We ran r2SCAN meta-GGA on Bi2CdO4 (I41/amd, No. 141) and found that its rigidity modulus is 19.8 GPa, its modulus of elasticity in tension is 49.6 GPa, its Poisson's ratio is 0.25, its calculated density is 7.96 g/cm3, its bulk modulus of elasticity is 32.5 GPa and its universal elastic anisotropy (AU) is 0.45.

When Cr8MnSe16Zn3 (R3m, No. 160) is calculated with r2SCAN meta-GGA, the 4p orbital population per Se atom (occupied states) is 4.8 and the occupied Se 4p band center relative to the valence band maximum is -2.99 eV.

We ran r2SCAN meta-GGA on Ba3Cl4Li2O7V2 (C2/m, No. 12) and found that its nearest-neighbour bond length d(V–O) is 1.67 Å, its nearest-neighbour bond length d(Li–O) is 1.92 Å, its nearest-neighbour bond length d(Li–Cl) is 2.48 Å, its nearest-neighbour bond length d(Ba–O) is 2.73 Å and its nearest-neighbour bond length d(Ba–Cl) is 3.16 Å.

When FeRuS2 (P-4m2) is calculated with r²SCAN+rVV10, the imaginary part of the interband dielectric function at 3 eV is 12 and the imaginary part of the interband dielectric function at 5 eV is 2.8.